Calculations on randomly distributed W vacancies in W₅Si₃ (I4/mcm, No. 140) (defect-to-lattice-site ratio 6.2:100, corresponding to 10% of the tungsten positions) with DFT (PBEsol) yield a density of states at the Fermi level of 0.49 states/(eV atom).
Calculations on a random distribution of Al on the Mo sublattice of Mo (Im3̄m, No. 229) (c = 12.0/100 per lattice site) with LDA on PBEsol geometries yield a density of states at the Fermi level of 0.59 states/(eV atom).
Calculations on a free-standing (111) slab, 0.71 nm thick, of Al₃Sc (Pm3̄m, No. 221) (3 layers of atoms, upper face decorated with ordered chlorine adatoms at an areal density of 3.5 nm⁻²) with PBEsol on rescaled r2SCAN geometries yield a DOS(EF) normalised by the number of atoms in the conductor of 0.527 states/(eV atom).
Calculations on a free-standing 0.69 nm thick (100) film of ZrN (Fm-3m) (3 atomic layers) with RPBE on rescaled r2SCAN geometries yield a density of states at the Fermi level of 0.361 states/(eV atom).